Computed values

## CuAgPO3 (space group Pc)
PBEsol results
minimum optical phonon frequency ω_min at the Γ point (imaginary modes negative): 30.37 cm-1

## lead zinc sulfide (Pb3ZnS4) (space group Pmm2, no. 25)
PET-OMat-S (machine-learned potential) results
minimum optical phonon frequency ω_min at the Γ point (imaginary modes negative): -30.88 cm-1

## HgAl2Po4 (space group I-4, no. 82)
PET-MAD-S 1.6+D3(BJ) (machine-learned potential) results
minimum optical phonon frequency ω_min at the Γ point (imaginary modes negative): 30.94 cm-1

## lutetium selenide (Lu6Se5) (space group C2/m, no. 12)
r2SCAN results
minimum optical phonon frequency ω_min at the Γ point (imaginary modes negative): 34.04 cm-1